Calculated properties

With r²SCAN+rVV10, we obtain for the removal of one surface atom as SiF2(g) on Si(110), each top Si atom capped by one H, after adsorption of 1.6 HF nm⁻² (1.25 nm² slab cell) (remark: not checked against measurements; a rebuilt layer, which a real surface needn't reach; an upper bound) a lowest removal energy found among the sites, with any ligands supplied by the surface of 1.83 eV.
Calculations on the removal of one surface atom as NH3(g) on AlN(0001) with every outermost Al singly capped (OH:H2O = 3:1), after adsorptive uptake of 2.0 HF nm⁻² (1.00 nm² slab cell) with RPBE//r²SCAN+rVV10 (remark: not checked against measurements; a rebuilt layer, which a real surface needn't reach; an upper bound; the polar slab has an unscreened field; the starting surface has a lower form) yield a lowest removal energy found among the sites, with any ligands supplied by the surface of -0.09 eV.
With HSE06//r²SCAN+rVV10, we obtain for the removal of one surface atom as SrCl2(g) on SrO-terminated, hydroxylated and reconstructed tetragonal SrTiO3(001) surface with two-Sr-bridging OH and lattice OH, after exchanging 3.3 OH per nm² for Cl (1.21 nm² slab cell) (remark: not checked against measurements; an upper bound) a lowest removal energy found among the sites, with any ligands supplied by the surface of 3.52 eV.
Calculations on the removal of one surface atom as SiBr4(g) on 4H-SiC(000-1):H (1 ML H on the top C layer) after substitution of 6.1 H nm⁻² by Br (0.98 nm² slab cell) with HSE06//r²SCAN+rVV10 (remark: not checked against measurements; an upper bound; on the hexagonally stacked one of this polytype's two terraces) yield a lowest removal energy found among the sites, with any ligands supplied by the surface of 3.26 eV.
With r²SCAN+rVV10, we obtain for the removal of one surface atom as GeCl3(g) on Ge(111):Cl (one Cl atop each top-layer Ge atom) at an added Cl coverage of 6.4 per nm² (1.25 nm² slab cell) (remark: not checked against measurements; a rebuilt layer, which a real surface needn't reach; an upper bound) a lowest removal energy found among the sites, with any ligands supplied by the surface of 2.27 eV.
With RPBE//r²SCAN+rVV10, we obtain for the removal of one surface atom as CoCl3(g) on CoSi2(111) (Si/Co/Si trilayer termination) + 12.8 Cl/nm² (adsorbed on the bare surface) (1.10 nm² slab cell) (remark: not checked against measurements; a rebuilt layer, which a real surface needn't reach; an upper bound) a lowest removal energy found among the sites, with any ligands supplied by the surface of 3.12 eV.
Calculations on the removal of one surface atom as NH3(g) on β-Si3N4(0001) with 6.0 NH2 and 6.0 NH per nm², after adsorbing 5.3 HF per nm² (1.50 nm² cell) with r²SCAN+rVV10 (remark: not checked against measurements; an upper bound) yield a lowest removal energy found among the sites, with any ligands supplied by the surface of 0.46 eV.
Calculations on the removal of one surface atom as NH3(g) on ZrN(100) + 9.5 H/nm² (adsorbed on the bare surface) (0.84 nm² slab cell) with RPBE//r²SCAN+rVV10 (remark: not checked against measurements; an upper bound) yield a lowest removal energy found among the sites, with any ligands supplied by the surface of 1.76 eV.
Calculations on the removal of one surface atom as TiF4(g) on fluorinated anatase TiO2(101), with 5.2 terminal F and 5.2 bridging F per nm², after adsorbing 0.9 HF per nm² (1.16 nm² slab cell) with RPBE//r²SCAN+rVV10 (remark: not checked against measurements; an upper bound) yield a lowest removal energy found among the sites, with any ligands supplied by the surface of 0.16 eV.
With rev-vdW-DF2//r²SCAN+rVV10, we obtain for the removal of one surface atom as Rh(g) on Cl-covered Rh(100) at a coverage of 0.9 Cl atoms/nm², starting from the clean surface (1.15 nm² slab cell) (remark: not checked against measurements; an upper bound) a lowest removal energy found among the sites, with any ligands supplied by the surface of 6.60 eV.
With HSE06//r²SCAN+rVV10, we obtain for the removal of one surface atom as CH2(g) on diamond(100)-2×1 with two H per dimer (one per atom) and an adsorbed HF coverage of 4.0 nm⁻² (1.01 nm² slab cell) (remark: not checked against measurements; a rebuilt layer, which a real surface needn't reach; an upper bound) a lowest removal energy found among the sites, with any ligands supplied by the surface of 6.23 eV.
Calculations on the removal of one surface atom as NH3(g) on GaN(10-10) with NH2 singly capping each uppermost Ga and H singly capping each uppermost N, at an adsorbed HF loading of 1.0 per nm² (0.99 nm² slab cell) with r²SCAN+rVV10 (remark: not checked against measurements; an upper bound) yield a lowest removal energy found among the sites, with any ligands supplied by the surface of 0.45 eV.